Computed values

At the r2SCAN level, MgSc2O4 (space group #62) shows a magnetization M of 0.00 μB per atom.

Experimentally, Ca3Al2As4 (C2/c) has a density of 3.71 g/cm³ (X-ray density, X-ray diffraction). According to r2SCAN+rVV10, Ca3Al2As4 (space group #15) has a theoretical density of 3.66 g/cm3, a signed distance to the hull of all other phases (positive above) of -23 meV atom⁻¹ and a cohesion energy of 4.08 eV/atom.

At the r2SCAN with independent particles and HSE06's gap, at 589 nm level, CaSn2O5 (space group Pbam) shows a refractive-index anisotropy Δn at 589 nm (when below the direct energy gap) of 0.070 and a n at 589 nm (for ħω < direct E_g) of 1.90.

According to AMSET without the carriers' screening of phonons (r2SCAN's bands fitted to HSE06's, with spin-orbit coupling), MgAl2GeN4 (space group #121) has a POP share of the total hole scattering rate at room temperature (pure crystal) of 43 %, an AMSET p-type PF_best/PF_worst at room temperature and the optimal doping for the best axis of 1.1, an AMSET best-axis power factor S²σ at optimal hole doping at room temperature of 25.9 μW/(cm K²), an AMSET electrical conductivity at room temperature for a hole concentration of 10¹⁹ cm⁻³ of 18 S/cm and a hole mobility at p = 10¹⁹ cm⁻³ and 300 K (AMSET) of 11 cm²/Vs.